Calculated properties

Calculations on (Na, Nb) co-substituted perovskite SrTiO3 (2 Na on Sr sites and 2 Nb on Ti sites per 8 formula units) (P1, one SQS, σij = 0) with r²SCAN+rVV10 (remark: not checked against measurements; functionals give different space groups) yield an avg. bond distance for Na of 2.707 Å, a shortest bond distance involving sodium of 2.450 Å, an effective coordination number of Na of 10.2, a max. Na displacement from ideal site of 0.17 Å, an avg. bond distance for Sr of 2.701 Å and a shortest bond distance involving strontium of 2.549 Å.